Calculated properties

monoclinic MoCaSiO5 [C2/c, monoclinic], Al atom occupying a Si lattice site, 1 out of 4
functional: DFT (PBEsol)
ΔE_sub: -0.29 eV

orthorhombic SnNbTi2 [Ama2, orthorhombic], neutral antisite Sn on the Ti sublattice (site 2 of 2), periodic cell with 32 atoms
functional: hybrid DFT (HSE06)
N(E) within ~0.4 eV of EF: 0.867 states/eV per atom

monoclinic HgMg2Se3 [Cc, monoclinic], Tl atom occupying a Hg lattice site, 1 out of 6
functional: Hartree-Fock
remark: doubtful
net spin magnetization integrated over the cell: 1 Bohr magnetons

monoclinic Rb2Se5 [C2/m, monoclinic]
functional: DFT (PBEsol)
ΔHf: -0.60 eV/atom

monoclinic Ga4NiSc [P2_1/m, monoclinic], In atom occupying a Ga lattice site (2-fold site), 1 out of 16
functional: MACE-MPA-0 (machine-learned potential)
ΔE_sub: 0.60 eV

C11b PdTi2, Au atom occupying a Ti lattice site, 1 out of 18
functional: DFT (r2SCAN)
N(E) within ~0.4 eV of EF: 0.842 states/eV per atom

cubic InZnAgPd [F-43m, cubic], (110) slab, slab thickness = 9.0 Å
functional: hybrid DFT (HSE06)
calculated E_gap: 0.00 eV

monoclinic Zn4PdPt [C2/m, monoclinic]
functional: DFT (PBEsol)
lowest zone-center optical phonon frequency (negative if imaginary): 71.80 cm-1